Calculated properties

compound & symmetry & case & functional & result \\
\hline
monoclinic MnSb2S4 & C2/m & at 300 K & r2SCAN+rVV10 & κ$_{ph}$ 2.0 W/(m·K); κ$_{lat}$ without phonon-isotope scattering 2.0 W/(m·K); phonon thermal conductivity κ$_{ph}$ in grains of size 100 nm 1.6 W/(m·K); phononic thermal diffusivity 1.2 mm²/s; constant-volume heat capacity 1.65 MJ/(m³ K); specific-heat-weighted anharmonic phonon linewidth in percent of frequency 4.5 \\
perovskite CoRbF$_3$ & - & temp. 300 K & r2SCAN+U & κ$_{ph}$ 4.0 W/(m·K); κ$_{lat}$ without phonon-isotope scattering 4.0 W/(m·K); phonon thermal conductivity κ$_{ph}$ in grains of size 100 nm 3.4 W/(m·K); phononic thermal diffusivity 1.5 mm²/s; constant-volume heat capacity 2.66 MJ/(m³ K); specific-heat-weighted anharmonic phonon linewidth in percent of frequency 3.5 \\
ZnIn2SnSb4 & I-42m & at 300 K & r2SCAN+rVV10 & κ$_{ph}$ 11 W/(m·K); κ$_{lat}$ without phonon-isotope scattering 11 W/(m·K); phonon thermal conductivity κ$_{ph}$ in grains of size 100 nm 4.4 W/(m·K); phononic thermal diffusivity 9.1 mm²/s; constant-volume heat capacity 1.22 MJ/(m³ K); specific-heat-weighted anharmonic phonon linewidth in percent of frequency 0.93 \\
BiSr$_2$Ba$_2$SbO & #107 & temp. 300 K & r2SCAN+rVV10 & κ$_{ph}$ ∥ a 1.9 W/(m·K); lattice thermal conductivity along [010] 1.9 W/(m·K); lattice thermal conductivity κ$_l$ in the c direction 0.87 W/(m·K) \\
V$_2$MnSe$_2$S$_2$ & #12 & temp. 300 K & DFT-r2SCAN & κ$_{ph}$ ∥ a 3.0 W/(m·K); lattice thermal conductivity along [010] 5.0 W/(m·K); lattice thermal conductivity κ$_l$ in the c direction 4.1 W/(m·K) \\
CoSrAs$_2$O$_7$ & #14 & temp. 600 K & r2SCAN+U & κ$_{ph}$ 1.5 W/(m·K); κ$_{lat}$ without phonon-isotope scattering 1.5 W/(m·K); phonon thermal conductivity κ$_{ph}$ in grains of size 100 nm 1.3 W/(m·K); phononic thermal diffusivity 0.53 mm²/s; constant-volume heat capacity 2.72 MJ/(m³ K); specific-heat-weighted anharmonic phonon linewidth in percent of frequency 4.8 \\
Li2SiO3 & Cmc21 & at 300 K & DFT-r2SCAN & κ$_{ph}$ 13 W/(m·K); κ$_{lat}$ without phonon-isotope scattering 13 W/(m·K); phonon thermal conductivity κ$_{ph}$ in grains of size 100 nm 8.4 W/(m·K); phononic thermal diffusivity 4.8 mm²/s; constant-volume heat capacity 2.77 MJ/(m³ K); specific-heat-weighted anharmonic phonon linewidth in percent of frequency 1.4 \\
SrGeO$_3$ & #15 & temp. 600 K & DFT-r2SCAN & κ$_{ph}$ 1.3 W/(m·K); κ$_{lat}$ without phonon-isotope scattering 1.3 W/(m·K); phonon thermal conductivity κ$_{ph}$ in grains of size 100 nm 1.3 W/(m·K); phononic thermal diffusivity 0.52 mm²/s; constant-volume heat capacity 2.54 MJ/(m³ K); specific-heat-weighted anharmonic phonon linewidth in percent of frequency 7.9 \\